Simulation summary

When a Ta-for-Zr substitution next to an O vacancy in monoclinic zirconium dioxide (defect charge -1, O site with CN = 4, host d(O–Zr) = 2.15–2.27 Å) is calculated with r2SCAN meta-GGA (remark: such values missed their lab check, which had only other elements), the Zr 3d EB(defective) − EB(pristine) in the initial-state picture for an atom 2.5 Å from the defect centre is -0.69 eV, the Zr 3d EB(defective) − EB(pristine) in the initial-state picture for an atom 2.6 Å from the defect centre is -0.81 eV, the Zr 3d EB(defective) − EB(pristine) in the initial-state picture for an atom 2.7 Å from the defect centre is -0.52 eV, the Zr 3d EB(defective) − EB(pristine) in the initial-state picture for an atom 3.9 Å from the defect centre is -0.16 eV, the Zr 3d EB(defective) − EB(pristine) in the initial-state picture for an atom 4.3 Å from the defect centre is -0.27 eV and the Zr 3d EB(defective) − EB(pristine) in the initial-state picture for an atom 4.4 Å from the defect centre is -0.24 eV.
When a C-for-O substitution next to a Ga-for-Hf substitution in HZO (Pc) (ferroelectric orthorhombic phase with alternating (001) planes of Hf and Zr, q = -3, at the O site neighboring 2 Hf at 2.12–2.24 Å and 2 Zr at 2.15–2.26 Å) is calculated with r2SCAN meta-GGA (remark: such values missed their lab check, which had only other elements), the Zr 3d EB(defective) − EB(pristine) in the initial-state picture for an atom 2.6 Å from the defect centre is -1.33 eV, the Zr 3d EB(defective) − EB(pristine) in the initial-state picture for an atom 2.8 Å from the defect centre is -1.14 eV, the Hf 4f EB(defective) − EB(pristine) in the initial-state picture for an atom 2.8 Å from the defect centre is -1.13 eV, the Zr 3d EB(defective) − EB(pristine) in the initial-state picture for an atom 3.8 Å from the defect centre is -0.61 eV and the Zr 3d EB(defective) − EB(pristine) in the initial-state picture for an atom 4.0 Å from the defect centre is -0.59 eV.